Crystal & Symmetry & System & Method & Remark & Defect formation enthalpy ΔH_f [eV] \\
\hline
W3B & Cmcm & neutral H interstitial, 24-atom cell, B-rich & r2SCAN & - & 0.11 \\
Pd2AuZn & #123 & neutral palladium-on-zinc antisite defect (Pd_Zn), 32-atom simulation cell, with respect to the elemental phases & r2SCAN+SOC & doubtful: it includes the strain energy of another functional's geometry & 1.30 \\
Ga3Al3N4As2 & P3m1 & neutral Ga vacancy (next to 4 N), 36-atom cell, from the pure elements & HSE06 & doubtful: it includes the strain energy of another functional's geometry & 1.09 \\
PdAu12Ag3 & #123 & neutral native palladium interstitial (Pd_i), 32-atom simulation cell, with respect to the elemental phases & PET-MAD-S 1.6 (machine-learned potential) & - & 3.23 \\
Al3NP2 & #156 & neutral nitrogen vacancy (V_N) (4-fold site), 36-atom simulation cell, with respect to the elemental phases & r2SCAN & - & 3.61 \\
Sc8RuCu2 & #2 & neutral scandium vacancy (V_Sc) (next to 1 Cu and 1 Ru), 33-atom simulation cell, with respect to the elemental phases & BEEF-vdW & doubtful: it includes the strain energy of another functional's geometry & 1.77 \\
ordered InTe0.5Se0.5 & #166 & neutral selenium-on-tellurium antisite defect (Se_Te), 28-atom simulation cell, with respect to the elemental phases & r2SCAN-L & doubtful: it includes the strain energy of another functional's geometry & -0.32 \\
Lu2Te3 & #148 & neutral copper in an interstitial position (Cu_i), in the tellurium-rich limit, using a cell of 30 atoms & PET-OMat-S (machine-learned potential) & - & 0.94 \\
CsAuTe2Se & #15 & neutral cesium vacancy (V_Cs), 40-atom simulation cell, with respect to the elemental phases & r2SCAN+rVV10 & - & 3.54 \\
L21 Ni2CuSb & - & neutral copper-on-nickel antisite defect (Cu_Ni), 32-atom simulation cell, with respect to the elemental phases & LDA & doubtful: it includes the strain energy of another functional's geometry & 0.54 \\
Y7CoI12 & #148 & neutral yttrium vacancy (V_Y) (6-fold site), 40-atom simulation cell, with respect to the elemental phases & PBEsol & - & 1.39 \\
ordered GeSe0.25Te0.75 & #8 & neutral germanium-on-tellurium antisite defect (Ge_Te) (site 2 of 3), 32-atom simulation cell, with respect to the elemental phases & PET-MAD-S 1.6 (machine-learned potential) & - & 1.36 \\
La6RuIr2Rh & #146 & neutral native rhodium interstitial (Rh_i), 30-atom simulation cell, with respect to the elemental phases & r2SCAN & - & -0.86 \\
CaZn4Si3 & #123 & neutral zinc-on-silicon antisite defect (Zn_Si) (5-fold site), 32-atom simulation cell, with respect to the elemental phases & HSE06 & doubtful: it includes the strain energy of another functional's geometry & 0.08 \\
Hf5Ga2Sb & #69 & neutral gallium vacancy (V_Ga), 32-atom simulation cell, with respect to the elemental phases & PBEsol & - & 2.85 \\
WTiC2 & #25 & neutral carbon vacancy (V_C) (next to 4 Ti and 2 W), 32-atom simulation cell, with respect to the elemental phases & PBEsol & - & 0.37 \\